DFT results

Bi₄Hg₂Pd₂Pt₅Te₂ (space group R-3m, No. 166), (0001) surface; RPBE; adsorption energy of O by RPBE 2.22 eV; adsorption energy of OOH by RPBE 4.09 eV; adsorption energy of O less that of OOH by RPBE -1.87 eV
Y₂Mo₃O₁₂ (yttrium molybdate) (space group C2/c, No. 15), (110) surface; DFT-r2SCAN; surface energy 0.51 J/m2
BaPd7ClF15 (space group Pm); r²SCAN0; calculated least direct gap 4.28 eV; density 5.56 g/cm³; energy above competing phases 58 meV/atom
Mo2GeCAs (space group R3m); DFT-r2SCAN; volume 15.8 Å³/atom
Sr3GeO4(O2) (space group Cmc21); r²SCAN+rVV10; hole self-trapping energy 0.96 eV; depth of the self-trapped hole's level 2.32 eV
B20 iron germanide; DFT-r2SCAN; mean energy of a set of vacancies 0.69 eV
BC₂₈NSi₃₀ (space group P3, No. 143); DFT-r2SCAN; formation energy -0.30 eV/atom
Al₂O₆Te (space group P4₂/mnm, No. 136), (101) surface; DFT-r2SCAN; surface energy 1.52 J/m2